Formula & Space group & Theory & Result & experimental value \\
\hline
vanadium cobalt nitride V3CoN & Cmcm, orthorhombic & r²SCAN & average Bader volume of V 10.1 Å3; average Bader volume of Co 15.7 Å3; average Bader volume of N 9.5 Å3 & - \\
MgTi2Mo & P4/mmm & r²SCAN & 450 nm reflectance 50 %; 550 nm reflectance 55 %; 633 nm reflectance 54 %; 650 nm reflectance 54 % & - \\
La3Ru2Zn9 & Immm & r²SCAN & average Bader volume of La 22.4 Å3; average Bader volume of Ru 19.4 Å3; average Bader volume of Zn 17.5 Å3 & - \\
Mg3TeO6 (magnesium orthotellurate) & R3, rhombohedral & r²SCAN & bulk modulus divided by modulus of rigidity 1.72; longitudinal speed of sound 7.59 km/s; sound velocity vT (shear mode) 4.34 km/s; average acoustic velocity 4.82 km/s; characteristic Debye temperature Θ 654 K; minimum lattice thermal conductivity κ_min 1.9 W/m-K & Mg3TeO6 (R-3): Debye temperature 320 K \\